{"compound": "KTaO3", "space_group": "Ima2", "system": "ion: K, by: vacancy", "method": "the learned potential PET-MAD (on structures that it relaxed and DFT didn't)", "MLIP energy barrier for potassium migration via the vacancy mechanism [eV]": 0.49, "MLIP migration energy for three-dimensional vacancy-mediated K diffusion [eV]": 0.51}